Computed values

According to DFT-HSE06, Co4Pt5Ni [P4/mmm] (remark: doubtful: the cells may be in different spin or electronic states, so their differences needn't come from the stated change) has a density of states within about 0.2 eV of the Fermi level of 0.409 states/eV per atom, a spin polarisation near the Fermi level of -46.31 % and a largest spin moment on one atom of 2.397 μB.

According to DFT-HSE06, the (110) TaNb2Mn3 surface [P4/mmm] (4.3 Å thin film) has a density of states within about 0.2 eV of the Fermi level of 0.614 states/eV per atom, a spin polarisation near the Fermi level of -37.27 % and a largest spin moment on one atom of 3.664 μB.

According to DFT-PBEsol, the (10-11) surface of Mg2Ga [P63/mmc] (10.6 Å film) has a density of states within about 0.2 eV of the Fermi level of 0.420 states/eV per atom.

At the DFT-r2SCAN level, the (010) AgAu3Sn surface [C2/c] (14.8 Å thin film) shows a density of states within about 0.2 eV of the Fermi level of 0.275 states/eV per atom.

At the N12 level, CePd2Si2 [I4/mmm] shows a density of states within about 0.2 eV of the Fermi level of 1.462 states/eV per atom, a spin polarisation near the Fermi level of 51.19 % and a largest spin moment on one atom of 0.644 μB. Experimentally, CePd2Si2 (I4/mmm) has an ordered moment of 0.7 μB (for Ce).

According to DFT-HSE06, ScZr3Cu4 [P4/mmm] has a density of states within about 0.2 eV of the Fermi level of 0.875 states/eV per atom.

At the HSE12 level, the (100) surface of LuFe4Ge2 [P42/mnm] (3.5 Å film) shows a density of states within about 0.2 eV of the Fermi level of 0.289 states/eV per atom, a spin polarisation near the Fermi level of -12.50 % and a largest spin moment on one atom of 3.096 μB.

According to BLYP, the (11-20) Nb4NiInC2 surface [P-6m2] (6.2 Å thin film) has a density of states within about 0.2 eV of the Fermi level of 0.666 states/eV per atom.

According to HISS, the (110) surface of VMo4Ir5 [P4/mmm] (7.7 Å film) has a density of states within about 0.2 eV of the Fermi level of 0.715 states/eV per atom.

According to HISS+SOC, a sheet of V3Te2 [I4/mmm] (1 layer) has a density of states within about 0.2 eV of the Fermi level of 0.377 states/eV per atom.

According to HSE12, Nb5VW4 [P4/mmm] has a density of states within about 0.2 eV of the Fermi level of 0.718 states/eV per atom.

At the MS-B86bl level, a (100) film of TiPd (about 11 Å thick, with Ni for the outermost Pd) shows a density of states within about 0.2 eV of the Fermi level of 1.133 states/eV per atom.

According to DFT-HSE06, a sheet of Sb2CrS6 [C2/m] (2 layers) has a density of states within about 0.2 eV of the Fermi level of 0.279 states/eV per atom, a spin polarisation near the Fermi level of -33.46 % and a largest spin moment on one atom of 2.892 μB.

According to r2SCAN+SOC, the (111) surface of Zr2Ir6B [Fm-3m] (9.3 Å film) has a density of states within about 0.2 eV of the Fermi level of 0.358 states/eV per atom.

According to DFT-r2SCAN, the (110) surface of RhNiCuGa [F-43m] (8.2 Å film) (remark: doubtful) has a density of states within about 0.2 eV of the Fermi level of 0.708 states/eV per atom.

According to DFT-r2SCAN, HfZr2Cr2N5 [C2/m] has a density of states within about 0.2 eV of the Fermi level of 0.313 states/eV per atom, a spin polarisation near the Fermi level of 17.75 %, a shear modulus (Hill average) of 145.7 GPa, a Young's modulus (Hill average) of 361.8 GPa, a largest spin moment on one atom of 2.741 μB and a Poisson's ratio (Hill average) of 0.242.

According to DFT-r2SCAN, the (11-20) Ti2Ru4PtAl3 surface [R3m] (6.4 Å thin film) has a density of states within about 0.2 eV of the Fermi level of 0.595 states/eV per atom.

At the DFT-PBEsol level, the (101) CuSO4 surface [P-42c] (11.8 Å thin film) shows a density of states within about 0.2 eV of the Fermi level of 0.334 states/eV per atom and a largest spin moment on one atom of 0.546 μB.

At the GAM level, the (010) surface of MnPt5Ni6 [Cmmm] (16.8 Å film) shows a density of states within about 0.2 eV of the Fermi level of 1.291 states/eV per atom, a spin polarisation near the Fermi level of -65.48 % and a largest spin moment on one atom of 3.710 μB.

According to HISS, the (010) ZrPt6Zn5 surface [Cmmm] (18.0 Å thin film) has a density of states within about 0.2 eV of the Fermi level of 0.286 states/eV per atom.

According to SOGGA, the (001) surface of Ba3Au4Cu2 [C2/m] (8.7 Å film) (remark: doubtful) has a density of states within about 0.2 eV of the Fermi level of 0.349 states/eV per atom.

According to HSE03, the (101) Ag3Te2 surface [P-42_1m] (8.3 Å thin film) has a density of states within about 0.2 eV of the Fermi level of 0.489 states/eV per atom.

At the DFT (LDA) level, the (001) CoCu2Al8 surface [C2/m] (14.9 Å thin film) shows a density of states within about 0.2 eV of the Fermi level of 0.353 states/eV per atom.

According to PBEsol+SOC, a sheet of MnSnSe4 [P2/m] (3 layers) has a density of states within about 0.2 eV of the Fermi level of 0.262 states/eV per atom, a largest spin moment on one atom of 3.006 μB and a largest orbital moment on one atom, in size of 0.038 μB.